compound, system, theory, remark, band position (harmonic approximation) [1/cm]
"hydroxylated α-cristobalite SiO₂(101) (single silanols, 4.9 OH/nm²)", "band of the bend of OH bonded to Hf and Si (one mode per cell) at the reacting site before the step O-HfCl3* + H2Se → O-HfCl2(SeH)* + HCl (earlier: HfCl4 binds at O-H and loses Cl as HCl), 1.6 nm² per periodic cell", rev-vdW-DF2, such values missed their lab check in r2SCAN+rVV10, 1118